Simulation summary

According to DFT-r2SCAN, ZnAg2F8 [P21/c] has an energy above the hull (EAH) of 0.0 meV per atom, a cohesive energy per atom of 2.86 eV atom⁻¹ and a ρ of 4.88 g cm⁻³.

At the r2SCAN+rVV10 level, C12H8Cl4N2 [C2/c] shows an energy above the hull (EAH) of 255 meV per atom, a cohesive energy per atom of 4.95 eV atom⁻¹ and a ρ of 1.80 g cm⁻³.